## iridium monosilicide (IrSi) in #62, hydrogen interstitial (H_i), most stable site with zero-point energy, H next to 3 Ir and 2 Si, H taken from H2 gas
r²SCAN results
remark: not checked against measurements
solution energy E_sol including zero-point energy: 0.63 eV

## Ti5Si3 in P63/mcm, Ta on Si's site
PBEsol on r²SCAN geometries results
remark: not checked against measurements
solution energy of Ta relative to bulk Ta and bulk Si: 3.69 eV

## borophosphosilicate glass with a 3:2:14 molar ratio of boron to phosphorus to silicon (model composition Si28B6P4O75), one Ne atom, lowest-energy site in one cell, centered 2.92 Å from the nearest atom of the pristine glass, shortest contact Ne–O 2.93 Å
r²SCAN on r²SCAN+rVV10 geometries results
remark: not checked against measurements; the glass is a bond-switching model
gas insertion energy E_ins (w.r.t. the free gas, negative for binding): -0.06 eV

## an extra Zn atom in amorphous SiO2 with one OH group to six Si, charge +1, Fermi level at mid-gap, mean over cells' lowest sites
r²SCAN+rVV10 on r²SCAN geometries results
remark: not checked against measurements; the glass is a bond-switching model
dissolution energy relative to bulk Zn: 1.56 eV
solution energy relative to a free zinc atom: -0.13 eV

## copper dialuminide (CuAl2) in #140, copper-site silver (AgCu), chemical-potential range limited by precipitation of the pure elements or by vacancies forming spontaneously, without other compounds as competing phases
PBEsol on r²SCAN geometries results
remark: not checked against measurements
defect formation energy of dissolved Ag, Cu-rich chemical potentials, bulk Ag reference: 0.73 eV
defect formation energy of dissolved Ag, Al-rich chemical potentials, bulk Ag reference: 0.21 eV

## molybdenum monocarbide (MoC) in #187, carbon-site copper (CuC), chemical-potential range limited by precipitation of the pure elements or by vacancies forming spontaneously, without other compounds as competing phases
PBEsol on r²SCAN geometries results
remark: not checked against measurements
defect formation energy of dissolved Cu, Mo-rich chemical potentials, bulk Cu reference: 5.09 eV
defect formation energy of dissolved Cu, C-rich chemical potentials, bulk Cu reference: 5.54 eV

## low-density non-crystalline SiO2, one N2 molecule, lowest-energy site in one cell, centered 3.26 Å from the nearest atom of the pristine glass, shortest contact N–O 3.17 Å
rev-vdW-DF2 on r²SCAN+rVV10 geometries results
remark: not checked against measurements; the glass is a bond-switching model
gas insertion energy E_ins (w.r.t. the free gas, negative for binding): -0.27 eV

## interstitial Rh in 42% H a-SiC:H, charge 0 e, most stable site in each amorphous cell, cell-averaged
PBEsol on r²SCAN geometries results
remark: not checked against measurements; the glass is a bond-switching model; charge or spin leaves the guest in some cells
dissolution energy relative to bulk Rh: 0.82 eV
solution energy relative to a free rhodium atom: -5.86 eV

## Al interstitial in a-Ni50Zr50, largest-void insertion with ionic relaxation, mean of the per-site values
RPBE on r²SCAN geometries results
remark: not checked against measurements; a learned potential made the glass
dissolution energy relative to bulk Al: -0.56 eV
solution energy at the saddle point of the lowest-barrier hop, relative to bulk Al: 0.37 eV

## TiC in Fm-3m, Au on Ti's site, rich limits set by the pure elements or spontaneous vacancies, ignoring other compounds
RPBE on r²SCAN geometries results
remark: not checked against measurements
defect formation energy of dissolved Au, Ti-rich chemical potentials, bulk Au reference: 5.60 eV
defect formation energy of dissolved Au, C-rich chemical potentials, bulk Au reference: 5.10 eV

## V interstitial in a-WN, largest-void insertion with ionic relaxation, mean of the per-site values
RPBE on r²SCAN geometries results
remark: not checked against measurements; a learned potential made the glass
dissolution energy relative to bulk V: -0.76 eV

## glassy HfSiO4, one H2 molecule, lowest-energy site in one cell, centered 2.73 Å from the nearest atom of the pristine glass, shortest contact H–O 2.54 Å
PBE0-D3(BJ) on r²SCAN+rVV10 geometries results
remark: not checked against measurements; a learned potential made the glass
gas insertion energy E_ins (w.r.t. the free gas, negative for binding): -0.22 eV